compound, case, method, remark, result
amorphous InGaZnO4 bearing 6.9 OH groups per square nanometer, "surface Zn atom (bonded to 3 O, and to I of the adsorbate; 0.8 Å below the adsorbate-free surface's top heavy atom) beside reacted SiH2I2 (split into SiH2 (on O), I (on Zn) and I (on In)), coverage 0.86 per nm²", PBEsol ΔSCF on r2SCAN+rVV10 geometries, "its lab check passed, but had no case like this; one small patch, and a learned potential made the glass; the surface is metastable, as it has a lower form; other products may be lower", core-level Zn 2p3/2 binding-energy shift (relative to the substrate's own line) 0.51 eV
"hydroxylated wurtzite ZnO(0001), with 5.6 bridging OH per nm²", "surface Zn atom (bonded to 3 O, and to N of the adsorbate; 1.2 Å below the adsorbate-free surface's top heavy atom) beside the adsorbed product of the step O-H* + Sn(NMe2)4 → O-Sn(NMe2)3* + HNMe2, coverage 0.92 per nm²", r2SCAN ΔSCF on r2SCAN+rVV10 geometries, "its lab check passed, but had no case like this; the slab has an unscreened polarization field; the slab's own field lowers the top's lines by roughly 0.2 eV against the substrate's; the product may have lower forms", core-level Zn 2p3/2 binding-energy shift (relative to the substrate's own line) 0.18 eV; initial-state part of the Zn 2p3/2 shift (relative to the substrate's own line) 0.21 eV